DFT results

| crystal | symmetry | theory | magnetic moment per atom [Bohr magnetons per atom] |
|---|---|---|---|
| BaLaN4 | No. 5 | r²SCAN | 0.00 |
| Ca7NbSi2N9 | No. 2 | r²SCAN | 0.00 |